non-crystalline Si3N4 with areal densities of 4.3 F and 4.3 NH per square nanometre, reaction Hf(MeCp)2Me(OMe) → Hf(MeCp)2(OMe)* + Me* (opening one of the surface's Si-N bonds; Hf(MeCp)2Me(OMe) = methoxo(methyl)bis(methylcyclopentadienyl)hafnium), 1.16 nm² cell, gas at 10 Pa
functional: transition-state theory on ωB97M-V//r2SCAN+rVV10
remark: r2SCAN+rVV10 missed its lab check on sticking probabilities; its edge-sharing tetrahedra may be unusually reactive; one patch of a glass that a learned potential made; the product can fall back, so it assumes a further step that takes 1 s; the saddle may be that of another motion; the slab has a lower form; with estimated vibrations
log10(r_net / s⁻¹) per site at 150 °C, competing reactions neglected: -7.9
log10(r_net / s⁻¹) per site at 250 °C, competing reactions neglected: -7.2
log10(r_net / s⁻¹) per site at 350 °C, competing reactions neglected: -7.4
log10(r_net / s⁻¹) per site at 450 °C, competing reactions neglected: -8.7

bare TiN(100), reaction Ru(tmm)(CO)3 → Ru(tmm)(CO)2* + CO* (Ru(tmm)(CO)3 = tricarbonyl(trimethylenemethane)ruthenium) at a full inhibitor layer of methanesulfonic acid (bound by MeSO3H → CH3SO3* + ½ H2; 5.6 per nm²), 1.78 nm² cell, gas at 10 Pa
functional: transition-state theory on rev-vdW-DF2//r2SCAN+rVV10
remark: not checked against measurements; a surface atom is drawn up, over an unknown barrier; from a constrained structure, not a true saddle; its electronic state is in doubt; the final products' energy is unknown; with estimated vibrations
log10(r_net / s⁻¹) per site at 150 °C, competing reactions neglected: -72.4
log10(r_net / s⁻¹) per site at 250 °C, competing reactions neglected: -59.0
log10(r_net / s⁻¹) per site at 350 °C, competing reactions neglected: -49.9

Ge(100)-2×1:H, with a single H on every dimer atom, reaction Ge-H* + B2H6 → Ge-B2H5* + H2, 1.28 nm² cell, gas at 10 Pa
functional: transition-state theory on optB88-vdW//r2SCAN+rVV10
remark: r2SCAN+rVV10 missed its lab check on sticking probabilities; a higher saddle may lie on the way; other bonds change too; the saddle may be that of another motion
log10(r_net / s⁻¹) per site at 150 °C, competing reactions neglected: -11.3
log10(r_net / s⁻¹) per site at 250 °C, competing reactions neglected: -8.8
log10(r_net / s⁻¹) per site at 350 °C, competing reactions neglected: -7.1
log10(r_net / s⁻¹) per site at 450 °C, competing reactions neglected: -5.8

Mo(110) with a (2×1) overlayer of 0.5 ML O in threefold hollow sites, reaction Ru(tmm)(CO)3 → RuC6H6O2* + CO* (Ru(tmm)(CO)3 = tricarbonyl(trimethylenemethane)ruthenium) at a full inhibitor layer of butanethiol (bound by BuSH → C4H9S* + ½ H2; 5.0 per nm²), less one molecule per cell,, 1.82 nm² cell, gas at 10 Pa
functional: transition-state theory on rev-vdW-DF2//r2SCAN+rVV10
remark: not checked against measurements; a higher saddle may lie on the way; an unconfirmed saddle; the product can fall back, so it assumes a further step that takes 1 s; the reference layer relaxed to a lower form; with estimated vibrations
log10(r_net / s⁻¹) per site at 150 °C, competing reactions neglected: -25.3
log10(r_net / s⁻¹) per site at 250 °C, competing reactions neglected: -23.3
log10(r_net / s⁻¹) per site at 350 °C, competing reactions neglected: -22.0

bare Ru(0001), reaction [C5H8N]* + Hf(NMe2)4 → NMe2* + [C5H8N]Hf(NMe2)3* (Hf(NMe2)4 = tetrakis(dimethylamido)hafnium) at a full inhibitor layer of pentanenitrile (bound by BuCN → C5H8N* + ½ H2; 2.5 per nm²), 1.57 nm² cell, gas at 10 Pa
functional: transition-state theory on rev-vdW-DF2//r2SCAN+rVV10
remark: not checked against measurements; a structure isn't fully relaxed; from a constrained structure, not a true saddle; the final products' energy is unknown; with estimated vibrations
log10(r_net / s⁻¹) per site at 150 °C, competing reactions neglected: -24.4
log10(r_net / s⁻¹) per site at 250 °C, competing reactions neglected: -21.0
log10(r_net / s⁻¹) per site at 350 °C, competing reactions neglected: -18.7

methylated amorphous SiO2 (a model of SiOCH), with 2.8 Si-CH3 and 1.4 OH per nm², carrying the product of O-H* + Mo(MeCp)(CO)2(NO) → O-Mo(CO)2(NO)* + MeCpH, reaction Mo(CO)2(NO)* + H2 → MoH(CO)2(NO)* + H* (with that H on an atom that held the fragment), 1.45 nm² cell, gas at 10 Pa
functional: transition-state theory on HSE06-D3(BJ)//r2SCAN+rVV10
remark: not checked against measurements; one patch of a glass that a learned potential made; the product can fall back, so it assumes a further step that takes 1 s; the slab may have a lower form; with estimated vibrations
log10(r_net / s⁻¹) per site at 150 °C, competing reactions neglected: -19.7
log10(r_net / s⁻¹) per site at 250 °C, competing reactions neglected: -18.1
log10(r_net / s⁻¹) per site at 350 °C, competing reactions neglected: -17.1
log10(r_net / s⁻¹) per site at 450 °C, competing reactions neglected: -16.3

W(110) with a (2×1) overlayer of 0.5 ML O in threefold hollow sites, reaction C3H9Si* → CH3* + C2H6Si* at a full inhibitor layer of (dimethylamino)trimethylsilane (bound by SiMe3(NMe2) → SiC3H9* + C2H6N*; 1.2 per nm²), 1.70 nm² cell
functional: transition-state theory on r2SCAN+rVV10
remark: this method missed its lab check on layers' densities and losses; faster ways of decomposing weren't searched; the product can fall back, so it assumes a further step that takes 1 s; the products may lie far above their lowest places; with estimated vibrations
log10(r_net / s⁻¹) per site at 150 °C, competing reactions neglected: -9.2
log10(r_net / s⁻¹) per site at 250 °C, competing reactions neglected: -5.6
log10(r_net / s⁻¹) per site at 350 °C, competing reactions neglected: -4.7
log10(r_net / s⁻¹) per site at 450 °C, competing reactions neglected: -4.2

amorphous HfO2 with 6.7 OH/nm², reaction Hf(NMe2)4 → HfC8H24N4(H)* (in which the surface's O-H bond parts, with what it took from the surface in brackets; Hf(NMe2)4 = tetrakis(dimethylamido)hafnium) at a full inhibitor layer of (dimethylamino)dimethyl(3,3,3-trifluoropropyl)silane (bound by SiMe2(C2H4CF3)(NMe2) + H* → SiC5H10F3* + C2H7N; 1.7 per nm²), 1.19 nm² cell, gas at 10 Pa
functional: transition-state theory on optB88-vdW//r2SCAN+rVV10
remark: not checked against measurements; a product has no bond to the surface, and might desorb; one patch of a glass that a learned potential made; the product can fall back, so it assumes a further step that takes 1 s; with estimated vibrations
log10(r_net / s⁻¹) per site at 150 °C, competing reactions neglected: -16.3
log10(r_net / s⁻¹) per site at 250 °C, competing reactions neglected: -17.2
log10(r_net / s⁻¹) per site at 350 °C, competing reactions neglected: -17.7